RbPaS3 (Pm-3m), interstitial Rb by r2SCAN+rVV10 with HSE06 band edges (remark: further charges may be stable) -> full width at half maximum of the emission band at 300 K for hole capture at charge 0 0.37 eV
BiCu₃S₃ (P2₁2₁2₁), S self-interstitial (Sᵢ), in the growth that favours it most by r2SCAN with HSE06 band edges (remark: further charges may be stable) -> energy of formation for net charge 0 with the electron chemical potential at the VBM 1.66 eV, energy of formation for net charge -2 with the electron chemical potential at the VBM 4.28 eV
La₂W₂O₉ (P-1), La-site Mg (Mg_{La}), site 2i at 0.34 0.85 0.74 by r2SCAN with HSE06 band edges (remark: further charges may be stable) -> emission FWHM at 300 K for electron capture in charge state 0 0.70 eV
beta-SbO₂ by r2SCAN with HSE06 band edges (remark: only lower bounds) -> p-type limit of E_F − E_V 0.47 eV, n-type doping limit below the CBM 0.41 eV